[CCSD(T)//ωB97X-D3(BJ)] the gas-phase abstraction GeH4 + OH → GeH3 + H2O: enthalpy of reaction at 298 K = -134.3 kJ/mol
[ωB97M-V//ωB97X-D3(BJ)] gas-phase reaction Hf(CH3)2Cp2 + Si(OH)(OSiH3)3 → Hf(OSi(OSiH3)3)(CH3)Cp2 + CH4, second reactant: a molecular model of a lone silanol; surface modeled: silica (remark: not checked against measurements): enthalpy of reaction at 298 K = -210.0 kJ/mol, Gibbs free energy of reaction at 100 °C and 1 bar = -178.2 kJ/mol, Gibbs free energy of reaction at 200 °C and 1 bar = -168.8 kJ/mol, Gibbs free energy of reaction at 300 °C and 1 bar = -159.1 kJ/mol, Gibbs free energy of reaction at 400 °C and 1 bar = -149.2 kJ/mol
[optB88-vdW//PBE0-D3(BJ)] gas-phase reaction RuH2(PF3)4 → RuH(PF3)4 + H (remark: not checked against measurements): reaction enthalpy at 298 K = 311.5 kJ/mol
[PBE0-D3(BJ)//ωB97X-D3(BJ)] gas-phase reaction Si(CH3)2(N(CH3)2)2 + cyclo[NHSiH2NHSiH2] → Si(CH3)2(N(CH3)2)(cyclo[NSiH2NHSiH2]) + HN(CH3)2, second reactant: a molecular model of a silazane ring of two Si; surface modeled: silicon nitride (remark: not checked against measurements; a structure keeps a stray imaginary mode): enthalpy of reaction at 298 K = -29.1 kJ/mol
[r²SCAN-D4//PBE0-D3(BJ)] gas-phase reaction Ni(CH2CHCH2)2 → NiH(CH2CHCH2) + CH2CCH2 (remark: not checked against measurements): reaction enthalpy at 298 K = 316.9 kJ/mol
[PBE0-D3(BJ)] gas-phase reaction SiH3(OPh) → SiH2 + phenol (remark: not checked against measurements): reaction enthalpy at 298 K = 311.6 kJ/mol, entropy of reaction at 298 K and 1 bar = 157 J/(mol K)
[ωB97M-V//PBE0-D3(BJ)] gas-phase reaction SiH3Br → SiH2 + HBr: reaction enthalpy at 298 K = 306.2 kJ/mol, ΔG_r at 298 K and 1 bar = 263 kJ/mol, ΔG_r at 500 K and 1 bar = 234 kJ/mol, ΔG_r at 700 K and 1 bar = 205 kJ/mol
[rev-vdW-DF2//PBE0-D3(BJ)] gas-phase reaction Si(CH3)3(N(CH3)2) → Si(CH3)3(N(CH2)(CH3)) + H (remark: not checked against measurements): reaction enthalpy at 298 K = 369.6 kJ/mol